DFT results

At the r2SCAN level, orthorhombic Bi6Pd6Ca (space group Immm) shows a plasma energy of 3.99 eV, an rms band velocity at the Fermi level of 5.09 ×10⁵ m/s, a resistivity–mean free path product (ρλ) of 17.7 ×10⁻¹⁶ Ω m², a min. plasma freq. of 3.70 eV, a highest plasma frequency ωp in any direction of 4.35 eV and a product of resistivity and electron mean free path along the most favourable axis of 17.3 ×10⁻¹⁶ Ω m².
At the r2SCAN level, triclinic Gd2MoO12Se3 (space group P-1) shows a shortest Se–O distance of 1.67 Å, a shortest Mo–O distance of 1.74 Å and a shortest Gd–O distance of 2.33 Å.